Computed values

compound	symmetry	system	functional	remark	²⁵Mg Fermi contact term a_iso [MHz]	anisotropic ²⁵Mg hyperfine coupling constant b (A∥ = a + 2b) [MHz]
MgO	Fm-3m	S on O's site, charge +1, spin 1/2, about D2h symmetry, nucleus: Mg with 6 O at 2.07 to 2.18 Å, 4.73 Å from the atom with the most spin, mean of 4 alike	HSE06 hybrid DFT	the isotropic part lacks core polarization	0.72	-0.14